{"formula": "LaIrGe3", "sg": "#107", "xc": "PBEsol", "electronic density of states near the Fermi level (within about 0.2 eV) [states/eV per atom]": 0.312}
{"formula": "VSnO4", "sg": "#65", "xc": "PW91", "electronic density of states near the Fermi level (within about 0.2 eV) [states/eV per atom]": 0.201, "spin polarization near EF [%]": 100, "maximum local spin moment [μ_B]": 1.004}